Calculated properties

r²SCAN+rVV10 run on Si(001)-(2×1) with SB steps having rebonded edges and H passivation away from the reaction site, reaction GaCl3(g) → GaCl2* + Cl* (dissociative adsorption) at the two atoms of the upper terrace's last dimer (bare Si and bare Si), surface cell area 4.73 nm² finished: change in zero-point energy on adsorption, before reaction = 0.02 eV, ΔZPE of reaction (separated reactants → product) = 0.03 eV